Simulation summary

the elementary step SiH$_{3}$CH$_{3}$* → SiH$_{2}$CH$_{3}$* + H* on the Si termination of NbSi$_{2}$(10$\bar{1}$2) at 16.3 nm⁻² F precoverage (slab area 1.53 × 10⁻¹⁴ cm² per cell) was studied in harmonic transition-state theory on optB88-vdW//rev-vdW-DF2 (remark: the same calculation in rev-vdW-DF2 missed its lab check on clean surfaces' barriers; the layer has a lower arrangement that the search missed; the surface itself rearranges; the layer rearranges into a higher form than its reference, and a lower one may exist; may include a further rebuilding of the surface), where its log10 of the probability of reaction per impinging gas molecule at 300 °C, provided the layer does not block it equals -15.0. The band of the bend of OH bonded to Si (mixed with the Si-O stretch of OH bonded to Si; motion of the slab's own bonds; the 3rd highest in wavenumber of 3 such; 2 modes per cell) at the reacting site before the step Zr-O-H* + HfCl4 → Zr-O-HfCl3* + HCl (earlier: ZrCl4 binds at O-H and loses Cl as HCl, then H2O replaces the grafted group's Cl with OH, releasing HCl (three times)) on SiO$_{2}$(101) (α-cristobalite, 4.9 single silanols/nm²) (computational cell 1.6 nm² in area) was studied in r2SCAN+rVV10, where its participation of the named motion in the band equals 53 %.